[r²SCAN] SiGe [P63mc], neutral Li interstitial, 32-atom cell: largest shift of a host atom = 0.060 Å
[PBEsol] bismuth oxyselenide (Bi2O2Se) [I4/mmm, No. 139], (101) facet, thickness t = 11.1 Å: computed band gap = 1.32 eV
[HSE06@PBE] chalcopyrite Ga2PAs [I-42d]: computed band gap = 1.99 eV [measured: GaP0.5As0.5 (alloy, F-43m): band gap = 2.05 eV]
[LDA] Ga2AlAs2Sb [Cm, No. 8]: computed band gap = 0.21 eV
[PBEsol] titanium dioxide (TiO2) [Pnma, No. 62], (001) facet, thickness t = 4.5 Å: surface energy = 0.80 J/m² [measured: TiO2 (rutile, P42/mnm): mean surface energy = 2.2 J/m² (surface enthalpy)]
[PBEsol] CoNiSi4 [C2/m]: energy of formation = -0.56 eV per atom
[PET-MAD-S 1.6 (machine-learned potential)] Zr4CN3 [R-3m, No. 166], Hf_Zr defect (next to 3 C and 3 N), 1 of 16 replaced: substitution energy = -0.03 eV
[HSE06] β-Si3N4 [P63/m]: computed widest gap near the Fermi level = 5.675 eV, computed gap between filled and empty levels = 5.675 eV [measured: Si3N4 (amorphous): band gap = 5.0 eV (298 K)]